{"compound": "O2RbSc", "space_group": "R-3m", "method": "HSE", "computed E_g [eV]": 4.92}
{"compound": "P2Ra2S6", "space_group": "R-3m", "method": "r²SCAN+rVV10", "computed E_g [eV]": 2.64}
{"compound": "AlBe2F7", "space_group": "R-3", "method": "HSE", "computed E_g [eV]": 10.53}
{"compound": "CsHTl", "space_group": "R-3m", "method": "HSE", "computed E_g [eV]": 0.00}
{"compound": "KLaGeSe4", "space_group": "P21", "method": "r²SCAN+rVV10", "computed E_g [eV]": 2.00}
{"compound": "KI5O12", "space_group": "C2", "method": "DD-r²SCANH with spin-orbit coupling", "computed E_g [eV]": 4.71}
{"compound": "CdFHO", "space_group": "Pmn2_1", "method": "DD-r²SCANH with spin-orbit coupling", "computed E_g [eV]": 5.62}
{"compound": "La2MgO4", "space_group": "I4/mmm", "method": "r²SCAN", "computed E_g [eV]": 2.86}
{"compound": "Lu6O12W", "space_group": "R-3", "method": "HSE", "computed E_g [eV]": 4.34}
{"compound": "B2NNb3", "space_group": "Cmmm", "method": "r²SCAN", "computed E_g [eV]": 0.00}
{"compound": "Rb2O2", "space_group": "P-62m", "method": "r²SCAN+rVV10", "computed E_g [eV]": 2.46}
{"compound": "Al2Sb2Te3Zn3", "space_group": "P1", "method": "HSE", "computed E_g [eV]": 2.10}